1. B5SeS4 [C2/m]: DD-r2SCANH with spin-orbit coupling lowest direct band-to-band transition energy minus band gap in DD-r2SCANH 0.19 eV
2. B2 Be2 O5 [Ima2]: DD-r2SCANH lowest direct band-to-band transition energy minus band gap in DD-r2SCANH 0.03 eV
3. Br4 Li1 Sc1 [Pmc2$_{1}$]: DD-r2SCANH with spin-orbit coupling lowest direct band-to-band transition energy minus band gap in DD-r2SCANH 0.00 eV
4. As2 Cs1 H2 O8 Sc1 [P2$_{1}$/c]: DD-r2SCANH with spin-orbit coupling lowest direct band-to-band transition energy minus band gap in DD-r2SCANH 0.00 eV
5. Cd1 Cu2 S4 Si1 [I$\bar{4}$2m]: DD-r2SCANH with spin-orbit coupling lowest direct band-to-band transition energy minus band gap in DD-r2SCANH 0.00 eV
6. Cd3 Cs1 Li1 O4 [C2/m]: DD-r2SCANH with spin-orbit coupling lowest direct band-to-band transition energy minus band gap in DD-r2SCANH 0.00 eV
7. Cs1 K2 Sb1 [Fm$\bar{3}$m]: DD-r2SCANH with spin-orbit coupling lowest direct band-to-band transition energy minus band gap in DD-r2SCANH 0.00 eV
8. Cl3 Pd1 [C2]: DD-r2SCANH with spin-orbit coupling lowest direct band-to-band transition energy minus band gap in DD-r2SCANH 0.06 eV
9. YHSe [P-6m2]: DD-r2SCANH with spin-orbit coupling lowest direct band-to-band transition energy minus band gap in DD-r2SCANH 0.31 eV
10. Ba2 O6 Pd1 U1 [I4/m]: DD-r2SCANH with spin-orbit coupling lowest direct band-to-band transition energy minus band gap in DD-r2SCANH 0.03 eV
11. Br1 La1 Se1 [R$\bar{3}$m]: DD-r2SCANH with spin-orbit coupling lowest direct band-to-band transition energy minus band gap in DD-r2SCANH 0.00 eV
12. Cu1 K1 O2 [Cmcm]: DD-r2SCANH with spin-orbit coupling lowest direct band-to-band transition energy minus band gap in DD-r2SCANH 0.37 eV
13. Li2 Lu1 O4 Sc1 [I$\bar{4}$m2]: DD-r2SCANH with spin-orbit coupling lowest direct band-to-band transition energy minus band gap in DD-r2SCANH 0.00 eV
14. Y3CHSe2 [R3m]: DD-r2SCANH with spin-orbit coupling lowest direct band-to-band transition energy minus band gap in DD-r2SCANH 0.21 eV
15. NaReO4 [Cmcm]: DD-r2SCANH with spin-orbit coupling lowest direct band-to-band transition energy minus band gap in DD-r2SCANH 0.00 eV
16. Pb2GaTaO6 [Fm-3m]: DD-r2SCANH with spin-orbit coupling lowest direct band-to-band transition energy minus band gap in DD-r2SCANH 0.00 eV
17. ScBr3 [R-3c]: DD-r2SCANH with spin-orbit coupling lowest direct band-to-band transition energy minus band gap in DD-r2SCANH 0.04 eV
18. I2 Pb3 S2 [C2/m]: DD-r2SCANH with spin-orbit coupling lowest direct band-to-band transition energy minus band gap in DD-r2SCANH 0.00 eV
19. α-Sr$_{3}$(PO$_{4}$)$_{2}$ [R$\bar{3}$m]: DD-r2SCANH with spin-orbit coupling lowest direct band-to-band transition energy minus band gap in DD-r2SCANH 0.15 eV
20. Ag2 S5 Sr2 Zr1 [C2/m]: DD-r2SCANH with spin-orbit coupling lowest direct band-to-band transition energy minus band gap in DD-r2SCANH 0.31 eV
21. Tl3BrF2 [Cmcm]: DD-r2SCANH with spin-orbit coupling lowest direct band-to-band transition energy minus band gap in DD-r2SCANH 0.07 eV
22. α-NaAlO2 [R-3m]: DD-r2SCANH lowest direct band-to-band transition energy minus band gap in DD-r2SCANH 0.00 eV
23. Lu2 Nb1 O8 Ta1 [P2]: DD-r2SCANH with spin-orbit coupling lowest direct band-to-band transition energy minus band gap in DD-r2SCANH 0.15 eV
24. Ca1 F6 Sr2 [P$\bar{3}$m1]: DD-r2SCANH with spin-orbit coupling lowest direct band-to-band transition energy minus band gap in DD-r2SCANH 0.14 eV
25. rynersonite (CaTa$_{2}$O$_{6}$): DD-r2SCANH with spin-orbit coupling lowest direct band-to-band transition energy minus band gap in DD-r2SCANH 0.00 eV
26. F6 Sn1 Th1 [P3]: DD-r2SCANH with spin-orbit coupling lowest direct band-to-band transition energy minus band gap in DD-r2SCANH 0.37 eV
27. Li5GeN3 [C2/m]: DD-r2SCANH with spin-orbit coupling lowest direct band-to-band transition energy minus band gap in DD-r2SCANH 0.01 eV
28. Al1 Be1 F5 [I$\bar{4}$]: DD-r2SCANH lowest direct band-to-band transition energy minus band gap in DD-r2SCANH 0.08 eV
29. Lu1 Te2 Tl1 [R$\bar{3}$m]: DD-r2SCANH with spin-orbit coupling lowest direct band-to-band transition energy minus band gap in DD-r2SCANH 0.98 eV
30. Au2 Ba1 Se2 [C2/m]: DD-r2SCANH with spin-orbit coupling lowest direct band-to-band transition energy minus band gap in DD-r2SCANH 0.00 eV
31. Cd1 Te1: DD-r2SCANH with spin-orbit coupling lowest direct band-to-band transition energy minus band gap in DD-r2SCANH 0.00 eV
32. B3 C1 Li1 O3 [C2]: DD-r2SCANH lowest direct band-to-band transition energy minus band gap in DD-r2SCANH 0.74 eV